DFT results

Crystal; Symmetry; Case; Method; Remark; Workfunction [eV]
HfVS2Se2; Cm, #8; nanosheet, number of layers: 1; r2SCAN+D3(BJ)-ATM; doubtful; 6.0
VMo4Si3; I4/mcm, #140; (101) facet, t_film = 4.3 Å; DFT (PBEsol); -; 4.5
Zr3NiCu2Al3; P-62m, #189; (10-10) facet, t_film = 22.5 Å; DFT (PBEsol); -; 3.5
ScAg8Zn2; -; (110) slab, roughly 8 angstroms thick, using the ordered phase's crystallographic axes, outermost silver atoms replaced by cadmium; DFT (r2SCAN); -; 4.2